finite-field PBEsol gives those unreacted N-H bonds that were held in place (18 per cell) around the step N-HfCl2(NH2)* + NH3 → N-HfCl(NH2)2* + HCl (earlier: HfCl4 binds at N-H and loses Cl as HCl, then NH3 replaces the grafted group's Cl with NH2, releasing HCl) on β-Si3N4(0001) with 6.0 NH2 and 6.0 NH per nm² (1.5 nm² cell) (remark: not checked against measurements; each bond is taken as a local mode) a ΣI_IR of their stretches (before the step, E ∥ surface normal) of 177 km/mol.
finite-field PBEsol gives those unreacted Si-H bonds that were held in place (3 per cell) around the step O-H* + HfCl4 → O-HfCl3* + HCl on 2×1-reconstructed (100) face of silicon with each row consisting of identically oriented OH–Si–Si–H dimers (lateral cell size 1.2 nm²) (remark: not checked against measurements; the product may have lower forms; each bond is taken as a local mode) a total stretching-mode intensity IIR after the reaction step (surface-normal field) of 19 km/mol.
finite-field PBEsol gives those unreacted O-H bonds that were held in place (3 per cell) around the step O-H* + O-WF5* → (O)2WF4* + HF (earlier: WF6 binds at O-H and loses F as HF) on amorphous InGaZnO4 with 6.9 OH/nm² (lateral cell size 1.2 nm²) (remark: not checked against measurements; one small patch, and a learned potential made the glass; the product may have lower forms; each bond is taken as a local mode) a total stretching-mode intensity IIR after the reaction step (surface-normal field) of 57 km/mol.
finite-field PBEsol predicts that those unreacted O-H bonds that were held in place (4 per cell) around the step O-H* + SiMe3Cl → O-SiMe3* + HCl on hydroxylated (-111) surface of monoclinic HfO2 with 2.3 terminal OH/nm² and 2.3 bridging OH/nm² (lateral cell size 1.3 nm²) (remark: not checked against measurements; the product may have lower forms; each bond is taken as a local mode) has a total stretching-mode intensity IIR after the reaction step (surface-normal field) of 72 km/mol.